Calculated properties

The (001) surface of Fe8Sn (space group I4/mmm) (3.6 Å film) was studied in r²SCAN, where its surface energy equals 2.0 J/m2. Ba2MgAu6Al (space group R-3m) was studied in HSE06, where its DOS within ~0.2 eV of E_F equals 0.383 states/eV per atom.